First-principles data

process e⁻ + SiH2(SH) → SiH2⁻ + SH (DEA, gas phase) by CCSD(T)//ωB97X-D3(BJ) (remark: not checked against measurements) => 0 K thermochemical threshold energy 1.73 eV
HN(CH3)2 adsorbed on the Mo(110) surface by RPBE//rev-vdW-DF2 (remark: the same calculation in rev-vdW-DF2 missed its lab check) => ΔE_ads (negative for stable adsorption) -0.48 eV, formation energy relative to CH4(g), NH3(g) and H2(g) 1.71 eV